Calculated properties

Crystal, Method, Result
"elementary sodium diffusion step from O to O past Si⁴⁺ at the interface of SiO2 with (001)-oriented silicon (structural model A, site 3, Si-O-Si bridges of 124° and 162°)", PET-MAD (a learned potential), E_f (relative to the atom in c-Si) -0.678 eV; E_mig 0.0112 eV
Ir Σ17(410) GB with interstitial Cl at site 1, "LDA (SIESTA, on a learned potential's structure, single-ζ)", RA product 0.6757 fΩ m²
a Σ5(310) grain boundary in Cu with C for its tight atom, PET-MAD (a learned potential), segregation energy per defect 0.0091 eV; grain boundary energy 0.953 J/m^2; excess volume 0.463 angstrom
a Σ17(223) grain boundary in Cu, "PET-MAD (a learned potential, grain ang: 20, relaxed ang: 15)", grain boundary energy 0.7 J/m^2; excess volume 0.127 angstrom
a (11-24) grain boundary in Ru with C in hole 2, DFT-r2SCAN, segregation energy per defect -1.38 eV; grain boundary energy 1.26 J/m^2; excess volume 0.514 angstrom; RA product 0.5912 fΩ m²
"S in a void of the film (site 2, with 1 Ti, 2 Ge and 2 Si as neighbours) at a contact of amorphous Ti0.62(Si,Ge)0.38 on Si0.5Ge0.5, sample 3", "PET-MAD (a learned potential, unrelaxed)", segregation energy with respect to a bulk site 2.24 eV
monolayer Co/Pt(111) surface with adsorbed oxygen, PET-MAD (a learned potential), O adsorption energy at 1/4 ML coverage -4.89 eV; adsorption energy E_ads of the O added between 1/4 and 1/2 ML -4.57 eV; differential adsorption energy of oxygen on going from 1/2 to 1 monolayer -4.16 eV; surface-normal vibrational wavenumber of O at 1/4 ML 403 cm^-1
"S hopping along O-Si⁴⁺-O in amorphous SiO2, model C (around 144: Si-O-Si 165° and 142°) at -1.4% strain", DFT-HSE06, E_f (relative to the atom in c-Si) 2.17 eV; reaction energy of the hop -0.792 eV
surface oxygen on a monolayer Ru film on Re(0001) after 14 × 10⁻⁶ Torr·s of O2 at 400 K, kinetic Monte Carlo on PET-MAD (a learned potential), oxygen surface coverage 0.77 ML
"N hopping along Ge(for Si¹⁺)-B(for O)-Ge(for Si³⁺) at a Si(001)/SiO2 interface, model B (across 31: Si-O-Si 167°) at +8.5% strain", PET-MAD (a learned potential), reaction energy of the hop -0.544 eV; E_mig 1.74 eV
"In for Ge in the film (site 7, with 8 Ti and 1 Si as neighbours) at a contact of amorphous Ti0.62(Si,Ge)0.38 on Si0.5Ge0.5, sample 3", "PET-MAD (a learned potential, unrelaxed)", segregation energy with respect to a bulk site 0.376 eV
Ru (10-12) GB with C_i (site 2) + S_Ru (loose site), PET-MAD (a learned potential), segregation energy per defect -0.414 eV; grain boundary energy -0.0332 J/m^2; excess volume 1.35 angstrom